Simulation summary

Formula & Symmetry & Case & Method & Remark & Highest phonon wavenumber at q = 0 (without LO–TO splitting) [cm-1] \\
\hline
NiPtAl2 & P4/mmm & -0.8% uniaxial strain along [001] & rVV10 & without LO-TO splitting & 323 \\